{"compound": "HgGa4As4Se", "space_group": "Cm", "method": "G₀W₀@r2SCAN (with r2SCAN's spin-orbit coupling added)", "theoretical smallest direct gap from G0W0 with spin-orbit coupling [eV]": 0.86, "theoretical direct QP gap minus fundamental QP gap (G_0W_0, SOC included) [eV]": 0.00}
{"compound": "BaGa₂GeS₆", "space_group": "#1", "method": "G₀W₀@r2SCAN (with r2SCAN's spin-orbit coupling added)", "theoretical smallest direct gap from G0W0 with spin-orbit coupling [eV]": 4.40, "theoretical direct QP gap minus fundamental QP gap (G_0W_0, SOC included) [eV]": 0.10}